{"formula": "zinc germanium nitride", "sg": "#166", "case": "(0001) in-plane biaxial strain of +2.4%", "xc": "GGA-PBE", "harmonic mean of the directional hole effective masses [m_e]": 0.649, "E_strained − E_unstrained [meV atom⁻¹]": 15.78, "mean in-plane stress σ∥ (positive = tensile) [GPa]": 9.930}
{"formula": "zinc-blende InP", "sg": "F-43m", "xc": "GGA-PBEsol", "harmonic mean of the directional hole effective masses [m_e]": 0.112, "expt.": "hole mass = 0.6 m_e (300 K)"}
{"formula": "BAl₂P₂As", "sg": "#119", "xc": "GGA-PBEsol", "harmonic mean of the directional hole effective masses [m_e]": 0.288, "GH [GPa]": 53.26, "aggregate Young's modulus Y (VRH) [GPa]": 135.2, "stiffness matrix element C11 [GPa]": 176.4, "stiffness matrix element C12 [GPa]": 36.04}
{"formula": "lithium zirconium nitride", "sg": "#164", "xc": "GGA-PBE", "harmonic mean of the directional hole effective masses [m_e]": 0.502}
{"formula": "NaSnAs", "sg": "#186", "xc": "GGA-PBEsol", "remark": "doubtful: the gap is so narrow that the bands may be inverted", "harmonic mean of the directional hole effective masses [m_e]": 0.345}
{"formula": "B₂PSb", "sg": "#115", "xc": "rSCAN", "harmonic mean of the directional hole effective masses [m_e]": 0.228}
{"formula": "Cd2SSe", "sg": "P-4m2", "case": "-2.4% biaxial strain in the (001) plane, other dimensions held", "xc": "GGA-PBEsol", "harmonic mean of the directional hole effective masses [m_e]": 0.193, "E_strained − E_unstrained [meV atom⁻¹]": 12.38, "mean in-plane stress σ∥ (positive = tensile) [GPa]": -3.220}
{"formula": "BaSe3", "sg": "P-421m", "xc": "GGA-PBEsol", "harmonic mean of the directional hole effective masses [m_e]": 0.725, "GH [GPa]": 23.35, "aggregate Young's modulus Y (VRH) [GPa]": 57.59, "stiffness matrix element C11 [GPa]": 58.68, "stiffness matrix element C12 [GPa]": 34.24}